Computed values

- Mg5GeS6 (P-3m1): HSE06+D3 calculated bandgap 2.1 eV